Q: What does rev-vdW-DF2 give for SiClI adsorbed on the Si-terminated (112) surface of tetragonal MoSi₂?
A: The nearest-neighbour distance from adsorbate Si to surface Si is 2.28 Å, the closest Si(ads)–Mo(surf) contact is 2.54 Å, the Cl–Si bond distance in the adsorbate is 2.09 Å and the Si–I bond distance in the adsorbate is 2.51 Å.

Q: What does rev-vdW-DF2 give for SiF2 adsorbed on Ni/Si-terminated NiSi(111) (remark: some starts fell apart, so it may be short-lived)?
A: The nearest-neighbour distance from adsorbate Si to surface Si is 2.37 Å and the F–Si bond distance in the adsorbate is 1.61 Å.

Task: estimate the rev-vdW-DF2 result for SiH₂SiH₂(ads) on CoSi₂(110) with Co/Si termination.
Answer: nearest-neighbour distance from adsorbate Si to surface Si 2.34 Å, closest Si(ads)–Co(surf) contact 2.34 Å, closest H(ads)–Co(surf) contact 1.60 Å, maximum Si-H bond length within the adsorbate 1.74 Å and adsorbate Si–Si bond length 2.37 Å

Q: What does rev-vdW-DF2 give for SiH adsorbed on Si-terminated C49-TiSi2(021) (axes a < c < b)?
A: The nearest-neighbour distance from adsorbate Si to surface Si is 2.57 Å, the closest Si(ads)–Ti(surf) contact is 2.67 Å and the Si–H bond distance in the adsorbate is 1.50 Å.

Task: estimate the rev-vdW-DF2 result for surface-bound SiH₃ on silicon-terminated NiSi₂(111).
Answer: nearest-neighbour distance from adsorbate Si to surface Si 2.34 Å and Si–H bond distance in the adsorbate 1.50 Å

Task: estimate the rev-vdW-DF2 result for SiICH₃ adsorbed on the Si-terminated (112) surface of tetragonal WSi₂.
Answer: nearest-neighbour distance from adsorbate Si to surface Si 2.28 Å, closest Si(ads)–W(surf) contact 2.58 Å, C–H bond distance in the adsorbate 1.10 Å, C–Si bond distance in the adsorbate 1.88 Å and Si–I bond distance in the adsorbate 2.53 Å

Q: What does rev-vdW-DF2 give for surface-bound SiHCl₂ on silicon-terminated NbSi₂(101̄2)?
A: The nearest-neighbour distance from adsorbate Si to surface Si is 2.33 Å, the closest Si(ads)–Nb(surf) contact is 2.81 Å, the closest H(ads)–Nb(surf) contact is 2.02 Å, the Cl–Si bond distance in the adsorbate is 2.07 Å and the Si–H bond distance in the adsorbate is 1.59 Å.

Task: estimate the rev-vdW-DF2 result for SiH3SiH adsorbed on Si-terminated ZrSi2(021) (axes c < a < b) (remark: a bond is so stretched that an adsorbate may be little more than its pieces).
Answer: nearest-neighbour distance from adsorbate Si to surface Si 2.38 Å, closest Si(ads)–Zr(surf) contact 2.93 Å, closest H(ads)–Zr(surf) contact 2.12 Å and maximum Si-H bond length within the adsorbate 1.61 Å